DFT results

Within r²SCAN, a (101̄4) slab of Co2 Fe5 (#166) is found to have an E_vac − E_F of 4.12 eV.

Within r²SCAN, the (011) surface of TaPt3 (Pmmn) is found to have an E_vac − E_F of 5.26 eV.

Within r²SCAN, the (10-13) surface of ZrFe3Ge2 (P63/mmc) is found to have an E_vac − E_F of 4.50 eV.

Within r²SCAN, a (001) slab of B1 Pd5 (#12) is found to have an E_vac − E_F of 4.90 eV.

Within r²SCAN, a (102) slab of T2-Nb₅SiB₂ is found to have an E_vac − E_F of 4.01 eV.

A (100) slab of Ca2 Li2 O10 Ta3 (#139) was studied in r²SCAN, where its E_vac − E_F equals 2.07 eV.

A (110) slab of Bi2 Ni1 Ti4 (#140) was studied in r²SCAN+rVV10, where its E_vac − E_F equals 4.73 eV.

A (213̄0) slab of C1 Sb3 Th5 (#193) was studied in r²SCAN, where its E_vac − E_F equals 3.61 eV.

A (111) slab of Cd6 Nd1 (#123) was studied in r²SCAN, where its E_vac − E_F equals 3.66 eV.

Within r²SCAN, a (100) slab of Ge1 In1 Pt1 (#216) is found to have an E_vac − E_F of 4.58 eV.

Within r²SCAN, a (110) slab of Ge1 Nd5 Se4 (#87) is found to have an E_vac − E_F of 2.47 eV.

Within r²SCAN, a (101̄1) slab of Sm-type lithium is found to have an E_vac − E_F of 3.15 eV. Experiment gives Li (bcc, Im-3m) a work function of 2.93 eV (298 K).

Within r²SCAN, a (210) slab of Ga1 Rh1 Y1 (#62) is found to have an E_vac − E_F of 3.62 eV.

A (101̄1) slab of hexagonal tantalum disilicide was studied in r²SCAN, where its E_vac − E_F equals 4.66 eV. Experimentally, TaSi2 (P6222) has a work function of 4.71 eV (298 K).

Within r²SCAN+rVV10, a (116) slab of As2 In1 Pd7 (#139) is found to have an E_vac − E_F of 4.82 eV.

Within r²SCAN, the (001) surface of Ti4TaN5 (I4/m) is found to have an E_vac − E_F of 2.78 eV.

A (111) slab of L12 FeNi₃ (#221) was studied in r²SCAN, where its E_vac − E_F equals 5.05 eV.

A (001) slab of Bi2 Rh1 Sr1 (#71) was studied in r²SCAN+rVV10, where its E_vac − E_F equals 2.67 eV.

Within r²SCAN+rVV10, a (001) slab of In4 Pr1 Rh1 (#51) is found to have an E_vac − E_F of 3.55 eV.

A (150) slab of Bi2 Ca1 (#63) was studied in r²SCAN, where its E_vac − E_F equals 3.63 eV.

Within r²SCAN, a (201) slab of Cu1 Pr2 Rh2 (#15) is found to have an E_vac − E_F of 3.12 eV.

The (211) surface of CaIn (Pm-3m) was studied in r²SCAN+rVV10, where its E_vac − E_F equals 3.33 eV.

Within r²SCAN, a (101̄7) slab of C1 Te1 Y2 (#166) is found to have an E_vac − E_F of 4.18 eV.

Within LDA, the (130) surface of ScGe2 (Cmcm) is found to have an E_vac − E_F of 4.27 eV.

A (0001) slab of Al1 Er2 Fe3 (#166) was studied in r²SCAN, where its E_vac − E_F equals 3.16 eV.

The (221) surface of L12 Fe3Ni (Pm-3m) was studied in r²SCAN, where its E_vac − E_F equals 4.40 eV.

Within GGA-PBEsol, a (116) slab of P2 Rh2 Sr1 (#139) is found to have an E_vac − E_F of 3.50 eV.

A (0001) slab of N6 Nb5 (#193) was studied in r²SCAN, where its E_vac − E_F equals 3.32 eV.

Within r²SCAN, the (310) surface of Th3Si2 (P4/mbm) is found to have an E_vac − E_F of 3.32 eV.

Within r²SCAN+rVV10, the (210) surface of Ba3Sn2 (P4/mbm) is found to have an E_vac − E_F of 2.28 eV.

The (201) surface of CoGe2 (Cmce) (no spin) was studied in GGA-PBEsol, where its E_vac − E_F equals 4.75 eV.

Within r²SCAN, a (100) slab of Al3 Fe1 Si2 (#108) (spin polarisation off) is found to have an E_vac − E_F of 4.33 eV.